Computed values

HSE06 run on Bi2CdHfO6 (R3) finished: volume = 14.8 Å³/atom
r²SCAN+rVV10 run on RuTaV2 (F-43m) finished: volume = 14.3 Å³/atom
PBEsol run on BaO3Sc (Pm-3m) finished: λ_e-ph = 0.370, conduction-electron mean free path at room temperature = 2.878 nm
r²SCAN run on H5KNa2Zn (Immm), biaxial ε_∥ = -0.5%, (001) plane finished: ε(0) = 13.4
PBEsol run on InK2Sr (P4/mmm) (remark: without LO-TO splitting) finished: top zone-centre optical mode = 101 cm^-1
LDA run on NbTa2 (Fd-3m), on the lattice of ZrTa2 finished: electronic density of states near the Fermi level (within about 0.2 eV) = 1.292 states/eV per atom
SevenNet-l3i5+D3(BJ) (machine-learned potential) run on rhombohedral Bi2Te3 (R-3m), +3% uniaxial strain along [11-20] finished: lowest q = 0 optical phonon frequency ν_opt (minus sign if imaginary) = 37.67 cm^-1
LDA run on H2NNa (P-421m) finished: ΔE_f = -0.67 eV atom⁻¹ [observed: H2NNa (Fddd): formation enthalpy = -28.4 kcal/mol (298 K)]